Crystal & Space group & Method & Remark & Directionally averaged hole effective mass (harmonic mean) [m_0] \\
\hline
Pb$_4$SnSe$_3$Te$_2$ & R$\bar{3}$m & DFT-PBEsol & doubtful: the gap is so narrow that the bands may be inverted & 0.094 \\